- ZrGa2Al (space group Fm-3m): PBEsol formation energy -0.1 eV/atom
- TiCuAl2 (space group P4/mmm): PW91 formation energy -0.4 eV/atom